DFT results

Crystal, Space group, Case, Method, Remark, Result, observed
NiAs-type chromium monotelluride, -, -, PBE, -, calculated E_gap 0.00 eV, "band gap = 0 eV (B8_1 (NiAs type), metallic, no gap)"
monoclinic Zr4S4SeTe3, "Cm, #8", -, PBEsol, -, ΔHf -1.26 eV atom⁻¹, -
trigonal Bi4Mg4SrBa, "P-3m1, #164", superlattice with 1/1 periodicity, MACE-MPA-0 (machine-learned potential), -, ΔHf -0.60 eV atom⁻¹, -
tetragonal SnIn5Cu2, "P4mm, #99", -, revTPSS, -, calculated E_gap 0.00 eV, -
niobium disulfide (NbS2), -, "ultrathin sheet, bilayer, one layer rotated by 180°, S directly above Nb", PBE+D3(BJ), -, work function Φ 6.08 eV, -
WSeTe, -, "ultrathin sheet, bilayer, one layer rotated by 180°, Se directly above Te", LDA, -, calculated E_gap 0.72 eV, -
tetragonal AlScN2, "P4/mmm, #123", -, PBE, -, electron band mass 0.24 m0, -
KGeSb, P63mc, -, PET-OMAD-S (machine-learned potential), -, ΔHf -0.27 eV atom⁻¹, -
hexagonal Mn2SrBaO6, "P-6m2, #187", superlattice with 1/1 periodicity, WC, -, total magnetic moment per atom 0.60 Bohr magnetons per atom, -
orthorhombic NiCoGeSi, "Pmm2, #25", -, optB88-vdW, -, electronic DOS in a window of about ±0.4 eV centered on the Fermi energy 0.478 states/eV per atom, -
TiMoSSe2Te, Pm, 1 + 1 superlattice, r2SCAN, doubtful: it includes the strain energy of another functional's geometry, ΔHf -0.86 eV atom⁻¹, -
rhombohedral Mo2TeSSe2, "R3m, #160", superlattice with 1/1 periodicity, PBE+D3(BJ), -, ΔHf -0.62 eV atom⁻¹, -
RuCoZnGe, F-43m, -, PBEsol, -, electronic DOS in a window of about ±0.4 eV centered on the Fermi energy 0.487 states/eV per atom, -
tetragonal VHfO4, "P-421m, #113", superlattice with 2/2 periodicity, PBEsol, -, cell volume per atom 11.1 Å³/atom, -
InGaNAs, Pmm2, -, LAK, -, calculated E_gap 0.00 eV, -
Ga3AlN2Sb2, Cm, -, PBEsol, -, cell volume per atom 18.4 Å³/atom, -
indium monotelluride (InTe), -, "ultrathin sheet, bilayer, one layer rotated by 180°, Te directly above In", PBE+D3(BJ), -, E_vac − E_CBM 4.06 eV, -
tantalum disulfide (TaS2), -, ultrathin sheet, PET-OMat-S (machine-learned potential), doubtful: it includes the strain energy of another functional's geometry, ΔHf -1.06 eV atom⁻¹, -
Cd2AsI, -, "ultrathin sheet, parallel bilayer, I-on-As stacking", HSE06@PBE, -, calculated lowest direct band-gap energy E_dir 0.765 eV, -
CoNi3Al4Si4, P21/m, 4 + 4 superlattice, LDA, -, electronic DOS in a window of about ±0.4 eV centered on the Fermi energy 0.354 states/eV per atom, -
orthorhombic Nb2CN, "Pmm2, #25", -, PBE, -, cell volume per atom 11.2 Å³/atom, -
tetragonal PtVNi, "P4/mmm, #123", superlattice with 2/2 periodicity, MACE-MPA-0 (machine-learned potential), -, cell volume per atom 15.2 Å³/atom, -
LaYCF, R-3m, 4 + 4 superlattice, optB88-vdW, -, cell volume per atom 18.0 Å³/atom, -
TaWMo2As2P2, Pm, 1 + 1 superlattice, r2SCAN, -, ΔHf -0.48 eV atom⁻¹, -
cubic perovskite cesium cadmium fluoride, "Pm-3m, #221", -, PBE, -, calculated E_gap 3.39 eV, -
trigonal AlBNP, "P3m1, #156", -, PBE, -, electron band mass 0.27 m0, -
tetragonal ZnMgO2, "P-4m2, #115", -, PBEsol, -, length of lattice vector a 3.252 angstrom; lattice constant c 4.482 angstrom; ρ 4.264 g/cm³; mean nearest-neighbor separation 1.971 angstrom; mean nearest-neighbour (NN) distance of zinc for a coordination number of 4 1.982 angstrom, -
thallium(I) oxide (Tl2O), -, "ultrathin sheet, parallel-stacked bilayer, Tl on top of Tl", HSE06@PBE, -, calculated lowest direct band-gap energy E_dir 1.120 eV, -
Ag2TaNbO6, R-3, 1 + 1 superlattice, r2SCAN, -, ΔHf -2.19 eV atom⁻¹, -
GST124 (GeSb2Te4), -, "ultrathin sheet, parallel-stacked bilayer, Te on top of Te", rev-vdW-DF2, doubtful, work function Φ 4.38 eV, -
orthorhombic Ni2CrMnAs2, "Pmm2, #25", superlattice with 1/1 periodicity, PET-OMat-S (machine-learned potential), -, compression modulus 110 GPa, -
GeBiSbS4, -, ultrathin sheet, rev-vdW-DF2, doubtful, valence band maximum below the vacuum level 6.26 eV, -